DFT results

| compound | space group | system | functional | formation energy [eV] |
|---|---|---|---|---|
| CoCr4InSe8 | F-43m, no. 216 | Co_Cr⁰ center, 28-site supercell, all Δμ = 0 relative to the elemental phases | SevenNet-0 (machine-learned potential) | 1.09 |